DFT results

Q: What does ωB97M-V//ωB97X-D3(BJ) give for the gas-phase dissociative ionization e⁻ + Hf(O)H2 → HfH2 + O⁺ + 2 e⁻ (remark: not checked against measurements; spin-contaminated)?
A: The thermochemical threshold energy at 0 K is 21.58 eV.

Q: What does ωB97M-V//ωB97X-D3(BJ) give for the gas-phase dissociative ionization e⁻ + AlMe2(NMe2) → AlMe2⁺ + NMe2 + 2 e⁻ (remark: not checked against measurements)?
A: The thermochemical threshold energy at 0 K is 10.14 eV.

Q: What does ωB97M-V//ωB97X-D3(BJ) give for the gas-phase ion-pair formation e⁻ + IF5 → IF4⁺ + F⁻ + e⁻ (remark: not checked against measurements)?
A: The thermochemical threshold energy at 0 K is 10.10 eV.

Q: What does B2GP-PLYP-D3(BJ)//ωB97X-D3(BJ) give for the gas-phase dissociative electron attachment e⁻ + SiH2(NHMe2) → SiH(NHMe2)⁻ (as loosely held pieces) + H (remark: not checked against measurements)?
A: The thermochemical threshold energy at 0 K is 3.13 eV.

Q: What does PBE0-D3(BJ)//ωB97X-D3(BJ) give for the gas-phase dissociative electron attachment e⁻ + HfCpBr → HfCp⁻ + Br (remark: not checked against measurements; a ground state's spin is unsure)?
A: The thermochemical threshold energy at 0 K is 4.33 eV.

Task: estimate the CCSD(T)//ωB97X-D3(BJ) result for dissociative electron attachment to gas-phase MoHCl yielding MoCl⁻ + H (remark: not checked against measurements; a ground state's spin is unsure).
Answer: thermochemical threshold energy at 0 K 1.22 eV

Task: estimate the PBE0-D3(BJ)//ωB97X-D3(BJ) result for the gas-phase ion-pair formation e⁻ + WH2Cl3 → WHCl3⁺ + H⁻ + e⁻ (remark: not checked against measurements; a structure keeps a stray imaginary mode).
Answer: thermochemical threshold energy at 0 K 9.76 eV

Task: estimate the r2SCAN-D4//ωB97X-D3(BJ) result for the gas-phase dissociative ionization e⁻ + CuCp(NMe3) → CuCp + NMe3⁺ + 2 e⁻ (remark: not checked against measurements).
Answer: thermochemical threshold energy at 0 K 9.26 eV

Task: estimate the B2GP-PLYP-D3(BJ)//ωB97X-D3(BJ) result for the gas-phase dissociative ionization e⁻ + V(OMe)2 → V(OMe)⁺ + OCH3 + 2 e⁻ (remark: not checked against measurements).
Answer: thermochemical threshold energy at 0 K 11.29 eV

Task: estimate the r2SCAN-D4//ωB97X-D3(BJ) result for the gas-phase dissociative ionization e⁻ + RuF2 → RuF⁺ + F + 2 e⁻ (remark: not checked against measurements).
Answer: thermochemical threshold energy at 0 K 13.60 eV

Q: What does ωB97M-V//ωB97X-D3(BJ) give for dissociative electron attachment to gas-phase SiBrI yielding SiI⁻ + Br (remark: not checked against measurements)?
A: The thermochemical threshold energy at 0 K is 2.20 eV.

Q: What does PBE0-D3(BJ)//ωB97X-D3(BJ) give for RhH(PF3)3⁻ formation through loss of neutral PF3 in DEA to gaseous RhH(PF3)4 (remark: not checked against measurements)?
A: The thermochemical threshold energy at 0 K is -0.57 eV.